Calculated properties

* defect complex of an oxygen vacancy and an added fluorine atom near the a-HfO2/a-SiO2 heterointerface, 2.7 Å deep in a-HfO2, measured from interface 1: r2SCAN (remark: one site in one model; not checked against measurements) binding energy of F relative to a free F atom (positive if bound), charge state +1 before and after binding 6.90 eV, binding energy of F relative to a free F atom (positive if bound), charge state 0 before and after binding 6.48 eV
* the reaction WCl5(g) + 5/3 (CH3)2NNH2(g) → W(s) + 5/3 CH3NCH2(g) + 5/6 N2(g) + 5 HCl(g): r²SCAN+rVV10//rev-vdW-DF2 (remark: this method missed its lab check, putting depositions too far uphill) ΔE_elec of reaction 1.98 eV, Gibbs reaction energy at 200 °C, all gases at 1 bar each -1.91 eV, Gibbs reaction energy at 300 °C, all gases at 1 bar each -2.58 eV, Gibbs reaction energy at 400 °C, all gases at 1 bar each -3.26 eV
* amorphous Ga-Zn mixed oxide with a molar Ga-to-Zn ratio of 5:1, O atom (bonded to 2 Ga and 1 Zn; 2.71 Å from the defect) at an O vacancy holding one H (charge +1; as H on metal; the missing O was bonded to 3 Ga; nearest metals Ga at 1.6 Å, Ga at 1.9 Å, Ga at 2.3 Å, Ga at 3.2 Å and Ga at 3.6 Å): HSE06 on r²SCAN geometries (remark: such values missed their lab check; a learned potential made the glass; includes a lasting rearrangement of the glass) ¹⁷O C_Q 6.24 MHz
* amorphous In-Ga-Zn-O (In:Ga:Zn = 1:4:1), interstitial H (charge -1): r2SCAN (remark: not checked against measurements; a learned potential made the glass; with the core hole its sign may differ; some sites include a lasting rearrangement of the glass; most sites probably have a lower form) 1σ dispersion of the initial-state O 1s binding energy shift among 32 sites, averaged per site over O within 4 Å of the defect, relative to the same atoms without the defect 0.08 eV
* bare Pt(111), ordered monolayer of the phosphonic acid C2H7O3P (R-PO(OH)2 → RPO3H* + ½ H2, R = ethyl): rev-vdW-DF2 (remark: not checked against measurements; a small difference, which magnifies errors) energy change per molecule added on taking the packing density from 3.75 to 4.28 per nm² (negative if energy is released) -0.7 eV
* free-standing (100) slab of polar orthorhombic (Pca21) Hf0.5Zr0.5O2 with 6 cation layers, polar along c, alternating Hf/Zr cation planes, lateral lattice relaxed (areas as cut), bare surfaces named after the polarization direction as cut: r²SCAN+rVV10 (remark: not checked against measurements; the film left that phase as it relaxed, and what it became depends on the search) ε_max (in-plane principal, vs. bulk, tensile > 0) 8.37 %
* In at the Ir(111)/TiN(111) coincidence interface with Ti-terminated TiN, 1.02 nm² of interface per solute atom, surface cell ratio 16:13, relative rotation 13.9°, residual TiN strain 0.8% / 0.8%: r2SCAN (remark: not checked against measurements; an idealized interface, with no sites tried inside the TiN; the conductor would break within itself first) solute free-surface segregation energy, Ir fracture surface vs bulk Ir substitutional site (negative if favourable) -2.21 eV
* InP, (O_P + Va_In) complex, charge -1, spin 1/2, about Cs symmetry, nucleus: In with 4 P at 2.54 to 2.58 Å, 2.55 Å from the atom with the most spin, mean of 2 alike: r²SCAN on HSE06 geometries Voronoi atomic spin population ρ 0.003 electrons
* the reaction Rh(hfac)(CO)2* → Rh(hfac)(CO)* + CO* on Rh(111) precovered with 4.5 C2H5 per nm², 1.57 nm² cell, hfac: hexafluoroacetylacetonate: harmonic transition-state theory on RPBE//rev-vdW-DF2 (remark: may be too fast, as any rise to the separated fragments isn't counted; the reactant is unbound in this method, so this means little) log10 of the forward rate coefficient in s⁻¹ at 200 °C 10.1, log10 of the forward rate coefficient in s⁻¹ at 300 °C 10.6, log10 of the forward rate coefficient in s⁻¹ at 400 °C 10.9
* Al3Zr (I4/mmm), free-standing 0.94 nm diameter [100] nanowire, D023 structure, 16 atoms per repeat, as Al12Zr4: r2SCAN (remark: magnetic here, unlike the bulk, perhaps spuriously) mean relative bond-length change Δd/d_0 on relaxing the ideal bulk-truncated structure -2.0 %, largest center-to-center distance between atoms across the nanowire 8.3 Å
* GaP (F-43m), O on P's site at the Ga core of the Lomer edge dislocation, Burgers vector 1/2⟨110⟩, line along ⟨110⟩, glide plane (001), core structure: 5/7 ring, one defect per 15.4 Å of line: HSE06 on r²SCAN geometries (remark: not checked against measurements; the crystal between the cell's cores is strongly sheared) lowest-formation-energy charge state in the dislocation core, E_F at midgap 1 e, equilibrium charge state q in the bulk for E_F = E_VBM + E_g/2 1 e, Fermi level above the bulk VBM at which the defect in the bulk changes between charge states +1 and 0 1.39 eV, Fermi level above the bulk VBM at which the defect in the bulk changes between charge states 0 and -1 1.48 eV
* F2 adsorbed on hydroxylated wurtzite ZnO(10-10), with 3.0 terminal OH, 3.0 bridging OH and 3.0 H2O per nm², coverage 0.75 per nm², reacted: split into OHF (with OH from the surface, unbound) and F (on Zn), 1 F-F bond opened: r²SCAN+rVV10 (remark: not checked against measurements; other products may be lower) reactive adsorption energy from the gas (negative if exothermic) -2.27 eV
* β-Si3N4(0001) (NH2: 6.0 nm⁻², NH: 6.0 nm⁻²), band of the antisymmetric C-H stretch of CH3 bonded to N (the lower in wavenumber of 2 such; 2 modes per cell) at the reacting site before the step N-Hf(NH2)(NEtMe)2* + NH3 → N-Hf(NH2)2(NEtMe)* + HNEtMe (earlier: Hf(NEtMe)4 binds at N-H and loses NEtMe as HNEtMe, then NH3 replaces the grafted group's NEtMe with NH2, releasing HNEtMe), cell area 1.5 nm²: rev-vdW-DF2 (remark: such values missed their lab check in r2SCAN+rVV10) harmonic vibrational frequency (intensity-weighted average) 2862 1/cm
* [Co(C2H7NO)(H2O)4]³⁺(aq) + C2H7NO(aq) ⇌ [Co(C2H7NO)2(H2O)2]³⁺(aq) + 2 H2O, ligand, in any protonation state: ethanolamine: LC-ωPBE-D3(BJ)/SMD//B3LYP-D4 with no outer waters (remark: the same calculation in ωB97M-V/SMD missed its lab check; the method's mean absolute error on like measurements is 10.4 log units) base-10 logarithm of the binding constant K at 25 °C 17.4
* the gas-phase abstraction Rh(EtCp)(cod) + CH3 → Rh(cyclo[CH2CH2CHCHCH2CHCHCH])(EtCp) + CH4, cod: 1,5-cyclooctadiene: ωB97X-D3(BJ) ΔS of reaction at 1 bar and 298 K 4.4 J/(mol K), ΣZPE(products) − ΣZPE(reactants) 2.0 kJ/mol
* tetragonal O3SrTi, Mo_Ti defect, charge 0, spin 1, about C4h symmetry, nucleus: Ti with 6 O at 1.88 to 1.99 Å, 3.9 Å from the atom with the most spin, mean of 2 alike: r²SCAN on HSE06 geometries (remark: not checked against measurements; some of the distortion may be the host's own) e²qQ/h of ⁴⁷Ti -10.7 MHz
* reaction Ru(dmbd)(CO)3* → Ru(CH3C(CH2)C(CH2)CH2)(CO)3* + H* on Al-terminated RuAl(100) precovered with 14.9 Al per nm², 1.61 nm² cell, dmbd: 2,3-dimethylbutadiene: harmonic transition-state theory on r²SCAN+rVV10//rev-vdW-DF2 (remark: the same calculation in rev-vdW-DF2 missed its lab check on clean surfaces' barriers; the barrier may be far too high, as the path may not begin at the reactant's lowest pose; the layer is metastable; DFT didn't follow the whole path; may be too fast, as any rise to the separated fragments isn't counted) common logarithm of the reaction probability per molecule striking the surface from the gas at 300 °C 0.0
* alpha-Al2O3 (R-3c), Na on Al's site, net spin 2 μB at charge +2 and 3 μB at charge +1, in a metastable form at charge +1: r2SCAN (remark: the spin is unsure; a lower electronic state was found; one charge would lose its carrier to a band; such energies were too low in their lab check) vertical optical emission energy, conduction band to defect, charge +2 before capture 3.59 eV, vertical absorption energy for exciting a valence band electron to the defect at charge +2 3.56 eV
* clean Ir(111), surface Ir atom (bonded to 9 Ir, and to Br of the adsorbate; 0.1 Å above the adsorbate-free surface's top heavy atom; one of 3 alike) beside intact adsorbed SiBr4, adsorbed at a surface density of 0.98 × 10¹⁴ per cm²: r²SCAN on r²SCAN+rVV10 geometries (remark: at best metastable, as a reacted form is lower) Bader charge on Ir in the ground state 0.03 e, final-state partial charge on Ir from Bader analysis, including the charge of the core hole -0.13 e
* amorphous In-Zn mixed oxide with a molar In-to-Zn ratio of 1:2, O atom (bonded to 2 In and 2 Zn; 3.59 Å from the defect) at an O vacancy holding one H (charge -1; as H on metal; the missing O was bonded to 2 In and 2 Zn; nearest metals In at 1.9 Å, Zn at 2.1 Å, Zn at 2.1 Å, In at 2.2 Å and Zn at 3.5 Å): HSE06 on r²SCAN geometries (remark: such values missed their lab check; a learned potential made the glass; it may ionize in a larger cell; metals trap two of the electrons, and in HSE06 such forms are almost never as stable as charge +1) ¹⁷O C_Q 1.77 MHz
* gaseous AlCl2(OCH2CF3), name: dichloro(2,2,2-trifluoroethoxo)aluminium: binary-encounter-Bethe (BEB) theory on G0W0 levels//ωB97X-D3(BJ) (remark: not checked against measurements) electron impact energy at maximum σ_ion 86 eV
* bare Ti(0001), reaction SiMe3(NMe2) → SiMe3* + NMe2* (dissociative adsorption), 1.19 nm² cell: r²SCAN+rVV10 (remark: may bind too weakly, as it quenches the slab's magnetism in r2SCAN+rVV10; r2SCAN+rVV10's magnetism here may be an artefact) ΔE_ZPE of adsorption, prior to reaction -0.02 eV
* hexagonal GeO2, Y_Ge defect, charge 0, spin 1/2, about C1 symmetry, nucleus: Ge with 4 O at 1.74 Å, 3.69 Å from the atom with the most spin: PBEsol on HSE06 geometries (remark: a lower, rearranged state exists) Voronoi atomic spin population ρ 0.000 electrons
* rutile TiO2 (P42/mnm), Fe on Ti's site, net spin 4 μB at charge +2 and 3 μB at charge +1: HISS (remark: one charge is never the lowest (negative U); the spin is unsure; a lower electronic state was found; depends on the cell's size; such values missed their lab check) vertical optical emission energy, conduction band to defect, charge +2 before capture 2.11 eV
* second intermediate in the aqueous cleavage of the Si-O bond of Si(OH)3-OAs(OH)2 (a cluster model of arsenic-doped oxide) by two HF, 3 further explicit waters, etchant at 1 mol/L, its parts already together, associative path; at this point: adduct: ωB97M-V/SMD//B3LYP-D4 Si-O Wiberg bond order (bond to the leaving group) 0.42, IAO atomic charge at the Si centre 1.92 e, q_IAO(leaving O) -0.78 e, WBI of the newly formed Si–F bond 0.51
* the reaction Cu(P(CH3)3)(acac)* → Cu(acac)* + P(CH3)3* on Al-terminated θ-CuAl2(001) precovered with 5.5 C2H5 per nm², 1.83 nm² cell, acac: acetylacetonate: harmonic transition-state theory on rev-vdW-DF2 (remark: this method missed its lab check on clean surfaces' barriers; the surface itself rearranges; the layer rearranges into a higher form than its reference, and a lower one may exist; a lower path, on which other bonds change too, may exist; any barrier to entering the layer is left out; may be too fast, as any rise to the separated fragments isn't counted) log10(reaction probability per collision from the gas) at 300 °C, site blocking by the layer ignored -8.8
* gas-phase dissociative electron attachment e⁻ + Ti(OMe)3(OSiMe3) → Ti(OMe)2(OSiMe3)⁻ + OCH3: PBE0-D3(BJ)//ωB97X-D3(BJ) (remark: not checked against measurements) 0 K thermochemical threshold energy 3.80 eV
* the product complex of the gas-phase ligand exchange W((CH3)3CN)2(N(CH3)2)2 + BH3 → WH((CH3)3CN)2(N(CH3)2) + BH2N(CH3)2, singlet: ωB97X-D3(BJ) ΔS with respect to the free reactants at 298 K and 1 bar -198.9 J/(mol K), r(N–B) for the extra bond linking the two reactants 1.60 Å, order of the additional nitrogen-boron bond between the two reacting species from Mayer analysis 0.74, Hirshfeld partial charge summed over the first reactant's atoms 0.29 e
* α-cristobalite SiO2(101) slab bearing 4.9 single silanols (≡Si-OH) per square nanometer of surface, band of the O-H stretch of hydrogen-bonded OH bonded to Si (one mode per cell) at the reacting site after the step B-O-H* + Hf(NMe2)4 → B-O-Hf(NMe2)3* + HNMe2 (earlier: BCl3 binds at O-H and loses Cl as HCl, then H2O replaces the grafted group's Cl with OH, releasing HCl (twice)), cell area 1.6 nm²: r²SCAN+rVV10 (remark: not checked against measurements; the product may have lower forms) per-cell infrared absorption intensity for light polarized normal to the surface 150 km/mol
* monoclinic ZrO2 (P21/c), Pt on Zr's site, charge -1, spin 1/2, about C1 symmetry, nucleus: O with 1 Pt at 2.12 Å and 3 Zr at 2.16 to 2.31 Å, 2.12 Å from the atom with the most spin: r²SCAN on HSE06 geometries (remark: this charge is never the stable one; in a test radical the isotropic part was over 25% off the all-electron value) Fermi contact hyperfine coupling a_iso of ¹⁷O -7.96 MHz, A_dip(¹⁷O) (A∥ = A_iso + 2A_dip) -2.28 MHz
* reaction Co(iPr-amd)2* → Co(CH3CH(CH3)NC(CH3)NC(CH3)CH3)(iPr-amd)* + H* on Co/Si-terminated CoSi(100) precovered with 10.2 H per nm², 1.56 nm² cell, iPr-amd: N,N'-diisopropylacetamidinate: harmonic transition-state theory on rev-vdW-DF2 (remark: this method missed its lab check on clean surfaces' barriers; close to its periodic image, so may depend on the cell's size; the barrier may be far too high, as the path may not begin at the reactant's lowest pose; may be too fast, as any rise to the separated fragments isn't counted) log10 of the forward rate coefficient in s⁻¹ at 200 °C 4.6, log10 of the forward rate coefficient in s⁻¹ at 300 °C 6.1, log10 of the forward rate coefficient in s⁻¹ at 400 °C 7.1
* gas-phase dissociative electron attachment e⁻ + AsCl2(OiPr) → AsCl2⁻ + OiPr: ωB97M-V//ωB97X-D3(BJ) (remark: not checked against measurements; a ground state's spin is unsure) 0 K thermochemical threshold energy 1.47 eV